Calculated properties

r²SCAN+rVV10 predicts that Rb2La2US6 in C2/m has an absolute value of the spin moment μ_S at the U site (SOC included) of 1.77 Bohr magnetons.
r²SCAN predicts that Pb2MnOsO8 in Cmmm has an absolute value of the spin moment μ_S at the Mn site (SOC included) of 3.34 Bohr magnetons and an absolute value of the spin moment μ_S at the Os site (SOC included) of 0.20 Bohr magnetons.
r²SCAN predicts that PtAlO4 in I41md has an absolute value of the spin moment μ_S at the Pt site (SOC included) of 0.25 Bohr magnetons, an absolute value of the spin moment μ_S at the O site (SOC included) of 0.13 Bohr magnetons and a total m_s (with SOC) of 0.89 μB per formula unit.
r²SCAN gives HfCo2Cu in P4/mmm an absolute value of the spin moment μ_S at the Hf site (SOC included) of 0.19 Bohr magnetons, an absolute value of the spin moment μ_S at the Co site (SOC included) of 0.73 Bohr magnetons and a total m_s (with SOC) of 0.86 μB per formula unit.
r²SCAN+U+rVV10 gives TlMnInBr6 in P-31c an absolute value of the spin moment μ_S at the Mn site (SOC included) of 4.56 Bohr magnetons.
r²SCAN+rVV10 predicts that Rb3LiPa2Te6 in C2/m has an absolute value of the spin moment μ_S at the Pa site (SOC included) of 0.98 Bohr magnetons.
r²SCAN+U predicts that FrMoF6 in Immm has an absolute value of the spin moment μ_S at the Mo site (SOC included) of 0.53 Bohr magnetons and a total m_s (with SOC) of 1.00 μB per formula unit.
r²SCAN+U gives Lu2Co(SO4)2(TeO3)2 in P-1 an absolute value of the spin moment μ_S at the Co site (SOC included) of 2.61 Bohr magnetons and a total m_s (with SOC) of 3.00 μB per formula unit.